Calculations on an O atom (bonded to 2 In and 2 Zn; 3.10 Å from the defect) at an O vacancy holding one H (charge -1; as H on metal; the missing O was bonded to 3 In; nearest metals In at 1.8 Å, In at 2.0 Å, In at 3.0 Å, In at 3.5 Å and Zn at 3.5 Å) in amorphous indium zinc oxide with an atomic In:Zn ratio of 2:1 with HSE06 on r2SCAN geometries (remark: such values missed their lab check; a learned potential made the glass; it may ionize in a larger cell; metals trap two of the electrons, and in HSE06 such forms are almost never as stable as charge +1; includes a lasting rearrangement of the glass) yield an oxygen-17 quadrupolar coupling C_Q of -2.45 MHz.

With rev-vdW-DF2, we obtain for the band of the antisymmetric C-H stretch of CH3 bonded to N (the lower in wavenumber of 2 such; 2 modes per cell) at the reacting site after the step SiMe2(NMe2)2 → SiMe2(NMe2)* + NMe2* on bare α-Al2O3(0001) (1.4 nm² cell) (remark: not checked against measurements; other bonds also changed, which the equation doesn't show; the product may have lower forms) an IR band intensity per simulation cell (electric field along the surface normal) of 4.4 km/mol.

Calculations on a single W adatom on α-cristobalite SiO2(101) with 4.9 Si-H per nm² (before reaction with the surface) with r2SCAN+rVV10 (remark: this method missed its lab check; rests on an intact structure that is metastable against reacting with the surface) yield an E_bind vs. free atom (> 0 if bound) of 0.42 eV.

With PBE0-D3(BJ)//ωB97X-D3(BJ), we obtain for the gas-phase abstraction Hf(CH3O)4 + NH2 → Hf(CH3O)3(HCHO) + NH3 (remark: the same calculation in ωB97M-V missed its lab check on activation energies) an enthalpy of the doublet transition state relative to the separated reactants at 298 K of -31.4 kJ mol⁻¹.

With rev-vdW-DF2, we obtain for atomic H adsorbed on Al/Sc-terminated Al3Sc(111) precovered with 2.5 acac per nm² (2.03 nm² cell, acac: acetylacetonate) a closest H(ads)–Al(surf) contact of 1.81 angstrom and a closest H(ads)–Sc(surf) contact of 2.04 angstrom.

Calculations on the complex formed by an oxygen-on-nitrogen substitution and a hafnium-on-silicon substitution (O(N)–Hf(Si)) in beta-Si₃N₄ (charge -3, on the N site with 3 Si at 1.73 to 1.74 Å, atom: Si with 1 O at 1.65 Å and 3 N at 1.75 Å, 1.6 Å from the defect) with r²SCAN yield a ground-state Bader charge of Si of 3.08 e and a Bader charge difference Δq of Si (defective minus pristine crystal) of 0.00 e.

With RPBE on r2SCAN geometries, we obtain for a knocked-on phosphorus atom in GaP [F4̄3m, No. 216] (20.6 eV PKA bonded to 4 Ga, 144-atom supercell, 0 K, recoil along [-0.08 -1 -0.75], 33° from the direction to a bonded neighbor, impact parameter 0.6 Å relative to the P atom 3.8 Å ahead, single trajectory) (remark: not checked against measurements) a stored energy E_stored of the displacement damage after structural relaxation of 6.34 eV.

With HSE06, we obtain for the complex formed by a zirconium-on-lanthanum substitution and an yttrium-on-lanthanum substitution (Zr(La)–Y(La)) in A-type La₂O₃ (charge 0, spin 1/2, about Cs symmetry, nucleus: Zr with 5 O at 2.06 to 2.13 Å, part of the defect and with the most spin) (remark: this charge is never the stable one; the sign means little, as η is near 1) an e²qQ/h (⁹¹Zr) of -49.3 MHz and an EFG asymmetry parameter η of 0.96.

Calculations on Cu(Me-amd) adsorbed on Al-terminated θ-CuAl2(001) precovered with 6.8 CH3 per nm² (1.46 nm² cell, Me-amd: N,N'-dimethylacetamidinate) with rev-vdW-DF2 (remark: the surface itself rearranges; the layer rearranges into a higher form than its reference, and a lower one may exist) yield a nearest-neighbor distance from adsorbate Cu to surface Cu of 2.36 angstrom, a closest Cu(ads)–Al(surf) contact of 2.43 angstrom, a closest N(ads)–Al(surf) contact of 1.94 angstrom, a copper–nitrogen bond length in the adsorbate of 1.90 angstrom, a maximum C–N bond distance in the adsorbate of 1.46 angstrom and a r(C–C) within the adsorbate of 1.51 angstrom.

With LDA on r2SCAN+rVV10 geometries, we obtain for Cd in place of Al at the 180° domain wall on (11-20) in wurtzite AlN (the armchair inversion boundary, charge -1, one defect per 107 Å² of wall, wall moving held flat) (remark: not checked against measurements; uncorrected for its images' field, which can attract the wall) an activation energy for the domain wall to step through the defect (easier direction) of 1.883 eV, a ΔE‡ of the domain-wall step through the defect, harder direction of 1.883 eV, an overall energy barrier for the domain wall to pass the defect, easier direction of 2.167 eV and an overall migration barrier of the domain wall past the defect in the harder direction of 2.168 eV.

With PBEsol on r2SCAN+rVV10 geometries, we obtain for the short-circuited TiN(111)/wz-AlN(0001)/TiN(111) heterostructure with each electrode terminated by its Ti plane (8 cation planes thick, rock-salt TiN strained to fit the film, abrupt single-domain model, with 1 N added for each outermost cation at its top interface) (remark: not checked against measurements; an electrode reconstructed; such voltages were far off in lab checks, mostly with the wrong sign) a (φn^top − φn^bottom)/e at zero displacement field of 0.99 V.

Calculations on a single Ni adatom on Cu(110) with PBEsol (remark: the same calculation in r2SCAN+rVV10 missed its lab check on barriers) yield a lowest hopping diffusion barrier of 0.375 eV, an adatom migration barrier for hopping in the second most favorable direction of 1.785 eV and an adatom–substrate atom exchange barrier of 0.361 eV.

With HSE06, we obtain for an antimony-on-nitrogen substitution (Sb(N)) in wurtzite AlN [P6₃mc, No. 186] (charge -1, spin 1/2, about Cs symmetry, nucleus: Al with 4 N at 1.90 to 1.94 Å, 3.24 Å from the atom with the most spin) a ²⁷Al CQ of 4.60 MHz, an EFG asymmetry parameter η of 0.75, a spin density integrated over the atom's Voronoi cell of 0.010 electrons, an atomic s spin population ρs (PAW sphere) of 0.004 electrons and a Np↑ − Np↓ in the atom's PAW sphere of 0.002 electrons.

Calculations on a Ta atom (bonded to 5 N at 2.05 to 2.18 Å; 2.2 Å from the defect's centre; in the electrode's outer plane) at an O vacancy (2.0 Å into the amorphous Al2O3 from the electrode's outer plane) in a stack of amorphous Al₂O₃ sandwiched between TaN(001) electrodes with 4.8 additional O atoms/nm² with LAK ΔSCF on r2SCAN geometries (remark: atoms' shifts narrowly missed their lab check; one small model of the interface; the stack has a lower, rebuilt form; includes a wider rearrangement of the stack) yield a Ta 4f XPS binding energy difference (solid vs. Fermi level minus gas-phase TaF₅ vs. vacuum level) of -11.25 eV and a Ta 4f XPS peak shift on the binding-energy scale, measured from the mean position inside the defect-free electrode of 0.40 eV.

With r2SCAN on r2SCAN+rVV10 geometries, we obtain for reacted trisilylamine (split into H8NSi3 (on Ga and O) and H (on Ga)) on bare β-Ga₂O₃ (010) surface (at a coverage of 0.73/nm²) (remark: the surface is metastable, as it has a lower form; other products may be lower) an adsorbate-induced vacuum level shift relative to the adsorbate-free surface of -0.90 eV.

With HSE06 on r2SCAN+rVV10 geometries, we obtain for a 4-layer stack of MoSi2N4 in AbBcBbA CaAbAaC AbBcBbA BcCaCcB stacking (sites lettered from the bottom, anions in capitals) (remark: not checked against measurements) a mean on-site electrostatic potential of layer 2 with respect to that of layer 1 (layers labeled from the bottom) of -119.0 mV, a mean on-site electrostatic potential of layer 3 with respect to that of layer 2 (layers labeled from the bottom) of 124.9 mV and a mean on-site electrostatic potential of layer 4 with respect to that of layer 3 (layers labeled from the bottom) of 122.1 mV.